First-principles data

Crystal, Space group, Case, Functional, Remark, Result
Cd3Sc3As3SeS2, Cm, -, DFT-HSE06, -, calculated electronic band gap 2.32 eV
zirconium titanium vanadium oxide Zr2Ti3VO2, Imm2, "ε_[010] = -1.2%, uniaxial", PBEsol+U, -, calculated electronic band gap 0.00 eV
strontium carbide SrC6, R-3m, -, DFT-HSE06, -, elastic modulus C33 94.69 GPa; elastic modulus C44 18.46 GPa; Poisson's ratio (Voigt–Reuss–Hill average) 0.227
Hf2VAu, P4/mmm, -, DFT-r2SCAN, without LO-TO splitting, highest optical phonon frequency at Γ 238 cm^-1
AgAlS2, P-4m2, -, DFT-PBEsol, -, E_f -0.73 eV/atom
TaVMoS6, P3m1, -, DFT-PBEsol, -, N(E) within ~0.2 eV of EF 0.425 states/eV per atom; spin polarization ratio near the Fermi energy -24.22 %; largest atomic spin magnetic moment 1.038 Bohr magnetons
lanthanum copper oxide LaCuO2, P63/mmc, -, r2SCAN+D3(BJ)-ATM, -, E_f -2.50 eV/atom
intermetallic Y5RuAl4, P4/mmm, -, DFT-HSE06, -, N(E) within ~0.2 eV of EF 0.263 states/eV per atom